Computed values

Task: estimate the r²SCAN+rVV10 result for a neutral Sn atom on Si's site in Si(001)-(2×1)-H surface with the in-plane lattice strained +3.0% from its unstrained value (2.51 nm² surface cell).
Answer: mean length of the Sn atom's bonds to the host (in the top atomic layer) 2.61 Å, mean length of the Sn atom's bonds to the host (in the second atomic layer) 2.59 Å, mean length of the Sn atom's bonds to the host (in the third atomic layer (between the dimer rows)) 2.59 Å, mean length of the Sn atom's bonds to the host (in the third atomic layer (under a dimer row)) 2.56 Å, mean length of the Sn atom's bonds to the host (in the fourth atomic layer (between the dimer rows)) 2.58 Å and mean length of the Sn atom's bonds to the host (in the fourth atomic layer (under a dimer row)) 2.54 Å